DFT results

When C14 Laves phase TaCo2 (at a temperature of 600 K) is calculated with r2SCAN (remark: metallic, and in good metals electrons carry most of the heat; the lattice part leaves out scattering by electrons, so may be too high), the intragranular κ_lat along the a axis (grain size 100 nm) is 3.0 W/(m K), the intragranular κ_lat along the b axis (grain size 100 nm) is 3.0 W/(m K) and the lattice thermal conductivity κ_L of an individual 100 nm crystallite along the c axis is 3.2 W/(m K).